Calculated properties

La$_{4}$CoNi (space group P2$_{1}$/m) by r²SCAN -> crystal density 6.39 g cm⁻³, E$_{hull}$ (compound itself excluded from the hull) 59 meV/atom, cohesive energy (E$_{coh}$) 4.26 eV per atom, D(E$_{F}$) 0.83 per eV per atom
NaIn(CO3)2 (space group R-3) by an optimally tuned hybrid (PBE-based, with a spin-orbit correction) -> calculated E$_{g}$^dir − E$_{g}$ (optimally tuned hybrid) 0.88 eV